Computed values

| Crystal | Symmetry | Case | Method | Remark | Result |
|---|---|---|---|---|---|
| rhombohedral niobium molybdenum sulfide Nb3MoS8 | R3m, no. 160 | (0001) biaxial strain, ε = +3% | rVV10 | - | lattice parameter along the a axis 6.881 Å; c-axis lattice parameter 17.91 Å; density 4.280 g/cm^3; mean nearest-neighbour (NN) spacing 2.493 Å; distance from niobium to the closest atom in its first coordination shell 2.504 Å; distance from Nb to its farthest first-shell neighbor 2.528 Å |
| triclinic SbBr3 (antimony tribromide) | P-1, no. 2 | pressure: 2 GPa | r2SCAN+D3(BJ) | without LO-TO splitting | top zone-centre optical mode 220 cm^-1 |